DFT results

Calculations on a neutral Ba-on-Ca antisite (Ba_Ca) in CaBa₇ (space group #225) (32-atom supercell) with HSE06 hybrid DFT yield a density of states within about 0.4 eV of the Fermi level of 1.398 states/eV per atom. With r2SCAN meta-GGA, we obtain for a neutral missing Rh atom (V_Rh) in Rh₄MgSr (space group #216) (24-atom supercell) a density of states within about 0.4 eV of the Fermi level of 0.917 states/eV per atom. Calculations on Bi incorporated on the Si sublattice (Bi_Si) in Ta₄SiSe₈ (space group #216) (1 in every 4 substituted) with DFT-LDA yield a density of states within about 0.4 eV of the Fermi level of 0.539 states/eV per atom. With vdW-DF, we obtain for Pt₄SSe₃Te₄ (space group #6) a density of states within about 0.4 eV of the Fermi level of 0.321 states/eV per atom. Calculations on PtAu2Zn (space group P4mm) with DFT-LDA yield a density of states within about 0.4 eV of the Fermi level of 0.305 states/eV per atom. With GGA-PBEsol, we obtain for ScMo2Al4 (space group I4/mmm) a density of states within about 0.4 eV of the Fermi level of 0.495 states/eV per atom, a shear modulus (Hill average) of 90.98 GPa, a Young's modulus (Hill average) of 225.4 GPa, an elastic constant C11 of 247.4 GPa, an elastic constant C12 of 107.9 GPa and an elastic constant C13 of 68.04 GPa. With r2SCAN meta-GGA, we obtain for Cu₅Pt₂ (space group #15) a density of states within about 0.4 eV of the Fermi level of 0.388 states/eV per atom. With vdW-DF3-opt2, we obtain for Nb3Ir (space group Pm-3n) a density of states within about 0.4 eV of the Fermi level of 0.800 states/eV per atom. With GGA-PBEsol, we obtain for vanadium incorporated on the Mn sublattice in CoFe₂Mn₂ (space group #139) (1 in every 10 substituted) (remark: doubtful) a density of states within about 0.4 eV of the Fermi level of 1.176 states/eV per atom, a spin polarisation near the Fermi level of 17.43 %, a net spin moment of the cell of 41.92 μB and a largest spin moment on one atom of 2.552 μB. With r2SCAN meta-GGA, we obtain for a neutral Ta-on-Mn antisite (Ta_Mn) in MnTa₃ (space group #223) (32-atom supercell) a density of states within about 0.4 eV of the Fermi level of 0.982 states/eV per atom. With HSE06 hybrid DFT, we obtain for a neutral missing Ir atom (V_Ir) (next to 2 Ir, 8 Nb and 2 Rh) in RhIr₃Nb₄ (space group #47) (32-atom supercell) a density of states within about 0.4 eV of the Fermi level of 0.675 states/eV per atom. With r2SCAN+SOC, we obtain for Pd incorporated on the Pt sublattice (Pd_Pt) (12-fold site) in Pt₃SrP (space group #12) (1 in every 18 substituted) a density of states within about 0.4 eV of the Fermi level of 0.376 states/eV per atom.